First-principles data

We ran r2SCAN on a Ga atom (bonded to 5 O; 3.56 Å from the defect) at an O vacancy holding one H (charge -1; as H on metal; the missing O was bonded to 4 Ga; nearest metals Ga at 1.4 Å, Ga at 1.8 Å, Ga at 2.3 Å, Ga at 2.5 Å and Ga at 3.3 Å) in amorphous oxide of In and Ga in the atomic ratio 1:5 (remark: not checked against measurements; a learned potential made the glass; it may ionize in a larger cell; metals trap two of the electrons, and in HSE06 such forms are almost never as stable as charge +1; without the cell's charged background, about 0.2 eV higher per unit of positive charge; with the core hole its sign may differ) and found that its Ga 1s BE shift (initial state only) vs. mean Ga BE of the defect-free film is -0.48 eV and its initial-state Ga 1s core-level binding energy shift relative to the same atom in the defect-free structure is -0.24 eV.